alpha-alumina, Pb-on-Al substitution, charge -1 | r2SCAN | average net Bader charge of 3 oxygen atoms at a distance of 2.2 Å from the defect centre: -1.60 e | average net Bader charge of 3 oxygen atoms at a distance of 2.5 Å from the defect centre: -1.62 e | average net Bader charge of 4 aluminum atoms at a distance of 3.0 Å from the defect centre: 2.51 e | average net Bader charge of 3 oxygen atoms at a distance of 3.0 Å from the defect centre: -1.68 e | average net Bader charge of 2 aluminum atoms at a distance of 3.1 Å from the defect centre: 2.51 e | average net Bader charge of 2 oxygen atoms at a distance of 4.3 Å from the defect centre: -1.66 e
reaction TiI* + H* → Ti* + HI* on N/Ti-terminated TiN(100) | harmonic transition-state theory on optB88-vdW//rev-vdW-DF2 (remark: the same calculation in rev-vdW-DF2 missed its lab check on barriers; no saddle, and the path may rise further) | log₁₀(k1/s⁻¹), forward step, per site with θ = 1 for each adsorbed reactant, T = 200 °C: -10.9 | log₁₀(k1/s⁻¹), forward step, per site with θ = 1 for each adsorbed reactant, T = 300 °C: -6.6 | log₁₀(k1/s⁻¹), forward step, per site with θ = 1 for each adsorbed reactant, T = 400 °C: -3.6
Nb in Im-3m, Co migration by the interstitial mechanism | r2SCAN (remark: this method missed its lab check) | highest transition-state energy, with the substitutional dopant as the zero of energy: 2.07 eV
(111) face of silicon with Cl at a coverage of 0.9 nm⁻² substituting for H in an original termination of one H per outermost atom, recoil ejection of Cl from the surface, kick along the outward normal to the Cl atom, which has 1 Cl-Si bond to the surface and is outermost, 1.15 nm² cell at 0 K, one trajectory after a recoil of 4.894 eV | r2SCAN molecular dynamics | sphere-integrated magnetic moment on the Cl after 10.29 fs: 0.00 μ_B | sphere-integrated magnetic moment on the Cl after 22.83 fs: 0.00 μ_B | sphere-integrated magnetic moment on the Cl after 38.23 fs: 0.00 μ_B | sphere-integrated magnetic moment on the Cl after 55.83 fs: 0.35 μ_B | sphere-integrated magnetic moment on the Cl after 80.03 fs: 0.42 μ_B
amorphous indium gallium zinc oxide with an atomic ratio of In:Ga:Zn = 1:3:6, Ga atom (bonded to 4 O; 2.34 Å from the defect) at interstitial H (charge -1; as H on metal; nearest metals Zn at 1.6 Å, Zn at 1.7 Å, Ga at 2.3 Å, Zn at 2.8 Å and In at 3.1 Å) | LAK on r2SCAN geometries (remark: such values missed their lab check; a learned potential made the glass; usually not the lowest form at this charge) | C_Q(⁷¹Ga): -14.1 MHz
hydrolysis of the Si–O bond in the SiO2 cluster model Si(OH)3-OSiH3 by H2O in aqueous solution, 4 further explicit waters, in pure water, associative path | r2SCAN-D4/SMD//B3LYP-D4 (remark: this method missed its lab check; in ωB97M-V/SMD it lies below a neighboring minimum, so is no barrier from that side) | ΔG‡(TS2, H transfer) measured from the separated reactants at 25 °C: 68.1 kJ mol⁻¹ | ΔG‡ for Si-O bond cleavage via TS3 measured from the separated reactants at 25 °C: 67.5 kJ mol⁻¹
AlMe2Cl adsorbed on Ge(110), with one H on each top Ge atom, coverage 0.74 per nm², intact | r2SCAN+rVV10 | substrate deformation energy E_def,sub: 0.04 eV | deformation energy of the adsorbate: 0.11 eV | E_int between the deformed adsorbate and surface: -0.70 eV | change in nonlocal dispersion energy on adsorption: -0.26 eV
TiN(001)/monoclinic HfO2(010)/TiN(001) capacitor with excess oxygen (3.7 atoms/nm²), Hf atom (bonded to 6 O at 1.98 to 2.40 Å; 3.4 Å into the monoclinic HfO2(010) from the electrode's outer plane) in a stack | LAK ΔSCF on r2SCAN geometries (remark: atoms' shifts narrowly missed their lab check; one small model of the interface; the shift's zero is unsure by a few tenths of an eV; the frozen core made Hf's shifts 21% too large in test molecules) | Hf 4f XPS chemical shift referenced to the average binding energy of sites 3 to 5.5 Å from the metal in monoclinic HfO2(010): -0.35 eV
the gas-phase dissociation WCpH2⁻ → WCpH⁻ + H | ωB97M-V//ωB97X-D3(BJ) (remark: not checked against measurements; unsure, as CCSD(T) disagrees) | ΔE_diss(0 K): 3.15 eV
amorphous indium gallium zinc oxide with an atomic ratio of In:Ga:Zn = 4:2:3, O atom (bonded to 3 In and 1 Ga at 1.84 to 2.56 Å), defect-free, quenched sample 2 | r2SCAN (remark: such values missed their lab check; a learned potential made the glass) | nuclear quadrupole coupling constant C_Q of ¹⁷O: -3.80 MHz | ηQ: 0.47
Sr-Pt-Al compound SrPt3Al2 in No. 191, (0001) top surface, current along [11-20], single crystal with fully diffuse surfaces | PBEsol + a Boltzmann size-effect model (remark: not checked against measurements; its bulk resistivity comes from a calculation that missed its lab check; the lattice has imaginary phonons at 295 K in one or more functionals) | line resistivity at 295 K (5 nm CD, aspect ratio 1): 73.0 uOhm cm | line resistivity at 295 K (10 nm CD, aspect ratio 1): 52.1 uOhm cm | line resistivity at 295 K (20 nm CD, aspect ratio 1): 40.1 uOhm cm
rutile TiO2 supercell (8 formula units) with 4 Ga and 4 Sb substituting for Ti atoms, lowest arrangement found, stress-free, space group P-421m, the ideal rutile cell's axes a ≤ b, single domain at 0 K and fixed strain | LDA (remark: the same calculation in r2SCAN+rVV10 missed its lab check; undoped rutile TiO2 comes out much too soft) | mean static relative permittivity: 12.6 | static dielectric constant along a: 13.6 | static relative permittivity along the b axis: 13.6 | static k value in the c direction: 10.6
amorphous indium gallium zinc oxide with an atomic ratio of In:Ga:Zn = 1:2:1, O atom (bonded to 1 In, 1 Ga and 1 Zn; 3.88 Å from the defect) at interstitial H (charge +1; as a hydroxyl; nearest metals Ga at 2.4 Å, In at 2.6 Å, In at 2.7 Å, In at 2.9 Å and In at 3.0 Å) | r2SCAN (remark: such values missed their lab check; a learned potential made the glass) | nuclear quadrupole coupling constant C_Q of ¹⁷O: 5.07 MHz | ηQ: 0.27
loss of one H atom from adsorbed CH3N(CH)CH3 to the Al/Ni-terminated NiAl(110) surface, leaving CH3N(C)CH3* and H* | RPBE//rev-vdW-DF2 (remark: not checked against measurements) | energy change of the surface reaction, each species adsorbed on its own: -0.20 eV
Ta (tantalum) in No. 229, in shear on (123) along [11-1], other stresses relaxed | r2SCAN | ε⊥ (normal to the slip plane) at shear strain γ = 1.4%: -0.1 % | ε⊥ (normal to the slip plane) at shear strain γ = 3.5%: -0.2 % | ε⊥ (normal to the slip plane) at shear strain γ = 7%: -0.4 % | ε⊥ (normal to the slip plane) at shear strain γ = 8.8%: -0.6 % | ε⊥ (normal to the slip plane) at shear strain γ = 9.6%: -0.7 % | ε⊥ (normal to the slip plane) at shear strain γ = 10.5%: -0.8 %
Mo in Im-3m, Cl trapped at a vacancy, Cl next to 9 Mo, including the vacancy's formation, Cl taken from HCl with release of H2 | PBEsol on rescaled r2SCAN geometries (remark: not checked against measurements) | solution energy without ZPE correction: 3.57 eV | impurity solution energy after r2SCAN zero-point correction: 3.56 eV
divacancy formed by removing two neighbouring Se atoms from the same plane of a free-standing 2H-MoSe2 monolayer | rev-vdW-DF2 (remark: such values missed their lab check) | (1+/0) charge transition level above the VBM: -0.53 eV | (1+/0) charge transition level below the CBM: 2.02 eV | charge-state transition energy E(+1/0) on the absolute vacuum scale: -6.06 eV | (0/1-) charge transition level above the VBM: 1.22 eV | (0/1-) charge transition level below the CBM: 0.28 eV | charge-state transition energy E(0/-1) on the absolute vacuum scale: -4.32 eV
terminal O with a dangling bond, attached to one Ge, near the interface of GeO2 on Ge(001) in model 2, 4.3 Å into the amorphous GeO2 from interface 2 | HSE06 (remark: one site in one model) | spin-only total magnetic moment of the supercell, charge state -1: 0.00 μ_B | d(O–Ge), shortest bond of the O atom, q = -1: 1.729 Å | atomic charge of O in the intrinsic atomic orbital basis, charge state -1: -0.86 e
Ga dangling bond (backed by three N) with added H near the interface of SiO2 on GaN(1-100), 0.6 Å into the GaN from interface 1 | HSE06 (remark: one site in one model; a lower structure may be missing; the passivant doesn't stay bonded at the defect; the defect moves or rebonds away from this site; not checked against measurements) | binding energy (positive if bound) relative to interstitial H 5.7 Å into the GaN (Fermi level at the VBM of GaN): 1.19 eV | binding energy (positive if bound) relative to interstitial H 5.7 Å into the GaN (Fermi level at mid-gap of GaN): 1.19 eV
amorphous-phase In2O3, O atom (bonded to 3 In at 2.12 to 2.21 Å), defect-free, quenched sample 2 | LAK on r2SCAN geometries (remark: such values missed their lab check; a learned potential made the glass) | nuclear quadrupole coupling constant C_Q of ¹⁷O: -2.78 MHz
surface reaction CHCCHCHC_ads → CCHCHC_ads + CH_ads over Rh(111) | harmonic transition-state theory on r2SCAN+rVV10//rev-vdW-DF2 (remark: the same calculation in rev-vdW-DF2 missed its lab check on barriers; the slab's lower magnetic state isn't used) | 200 °C forward rate constant, log10(k/s⁻¹): 4.5 | 300 °C forward rate constant, log10(k/s⁻¹): 5.9 | 400 °C forward rate constant, log10(k/s⁻¹): 6.9 | log10 of the reverse rate constant in s⁻¹ at 300 °C, per site at unit coverages: 0.6
(Mg, Hf)-codoped w-GaN with Mg on 8.33% and Hf on 8.33% of cation sites, (0001) film at 0% biaxial strain, one quasi-random Ga40Mg4Hf4N48 cell | LDA (remark: not checked against measurements) | kt²: 4.6 %
Ru(0001) at a terrace loading of 6.0 Cl/nm², etch step *RuCl3 + *Cl → RuCl4(g) (the Ru is an adatom, and takes Cl from the terrace), 1.01 nm² cell | r2SCAN+rVV10 | zero-point-energy contribution to the activation barrier: 0.00 eV
an O vacancy with added NH near the interface of amorphous HfO2 on amorphous InGaZn4O7, 0.6 Å into the amorphous InGaZn4O7 from interface 1 | HISS (remark: one site in one model; a nearby site is lower; a lower state of another sort isn't counted; includes a wider rearrangement of the stack; a lower structure may be missing; not checked against measurements) | NH binding energy Eb (vs. free radical, EF at the a-InGaZn4O7 CBM, positive = bound): 4.96 eV
4H-silicon carbide in No. 186, vanadium-on-Si substitution, on the quasi-cubic site of Si, net spin 1 μB at charge 0 and 2 μB at charge -1 | HSE06 (remark: such values missed their lab check) | emission FWHM at 0 K for electron capture in charge state 0: 0.43 eV | full width at half maximum of the emission band at 0 K for hole capture at charge -1: 0.43 eV
SiBr3I(ads) on Si-terminated MoSi2(112), tetragonal phase | rev-vdW-DF2 (remark: an adsorbate has partly split) | change in zero-point energy upon adsorption: -0.02 eV | Bader charge on the adsorbate (net): -1.02 e | ΔΦ_ads at an area of 1.24 nm² per adsorbate: 0.79 eV | largest harmonic frequency of the adsorbed species: 354 cm^-1
Al (aluminum) in No. 225, free-standing (111) nanofilm (thickness 0.69 nm), 3 atomic layers, with 7.3 F atoms/nm² adsorbed in an ordered layer on the top face, 300 K, current along [1-21] | RPBE on rescaled r2SCAN geometries (remark: not checked against measurements; partly reconstructed from the ideal cut) | ballistic conductance per unit width G/W: 13.7 G₀/nm | area-normalized ballistic conductance: 1.51 ×10¹⁵ S/m² | ballistic conductance per unit area relative to bulk: 1.02 | σ/σ_bulk (same constant τ): 0.894 | fraction of the adsorbate-free film's ballistic conductance along the same lattice direction: 1.26
bare W(110), tetrakis(ethylmethylamido)hafnium adsorbed on a full inhibitor layer of butanal (bound by butanal → C4H7O* + ½ H2; 4.0 per nm²), 1.48 nm² cell | transition-state theory on optB88-vdW//r2SCAN+rVV10 (remark: not checked against measurements; with estimated vibrations) | log10 of the rate constant for non-dissociative desorption in s⁻¹ at 150 °C: 10.8 | log10 of the rate constant for non-dissociative desorption in s⁻¹ at 250 °C: 12.6
coherently strained Pt on Ag(111) | r2SCAN+rVV10 (remark: this method missed its lab check on wetting) | film growth energy per atom for ML 1 with unstrained bulk metal as the reference (negative sign = wetting): 0.26 eV | ΔE per atom for adding monolayer 2 from unstrained bulk metal: 0.36 eV | ΔE per atom for adding monolayer 3 from unstrained bulk metal: 0.00 eV | first-monolayer wetting energy per unit area relative to the bulk metal (negative = wetting): 0.57 J m-2 | binding energy per atom of the first monolayer relative to free atoms (positive = bound): 5.85 eV | subsurface burial energy of the first monolayer, per atom (negative if burial is favored): -0.30 eV
bare MgO(100), etch step *MgF + HF(g) → *MgF-F + H (on 1 O) (HF splitting its H-F bond; once the site has reacted with 1 HF), 1.41 nm² cell | HSE06-D3(BJ)//r2SCAN+rVV10 (remark: not checked against measurements) | adsorption energy E_ads before reaction (negative = exothermic): -1.22 eV
AlN (aluminum nitride) in No. 186, knocked-on aluminum atom, wurtzite structure, bonded to 4 N, 192-atom cell at 0 K, kicked about 3° off the line of one of its bonds, towards that neighbour, 3° from pointing at a bonded neighbour, 108° from the c axis, on a line that passes 0.1 Å from the N atom 1.9 Å ahead | r2SCAN molecular dynamics (remark: not checked against measurements; from the kinematics of one head-on collision with a free atom) | kinematic threshold energy Eth of incident Xe ions for any lasting lattice damage: 34.8 eV | E_min of electrons to transfer Ed (any surviving defect): 202 keV
β-Si3N4(0001) with 6.0 OH/nm² and 6.0 NH/nm², reaction aniline → NHPh* + H* (by N-H scission, opening one of the surface's Si-N bonds), 1.50 nm² cell, gas at 10 Pa | transition-state theory on optB88-vdW//r2SCAN+rVV10 (remark: r2SCAN+rVV10 missed its lab check on sticking probabilities; the product can fall back, so it assumes a further step that takes 1 s; the slab has a lower form; with estimated vibrations) | log10 of the net turnover frequency in s⁻¹ at 150 °C, neglecting competing reactions: -26.6 | log10 of the net turnover frequency in s⁻¹ at 250 °C, neglecting competing reactions: -24.2 | log10 of the net turnover frequency in s⁻¹ at 350 °C, neglecting competing reactions: -22.6 | log10 of the net turnover frequency in s⁻¹ at 450 °C, neglecting competing reactions: -21.5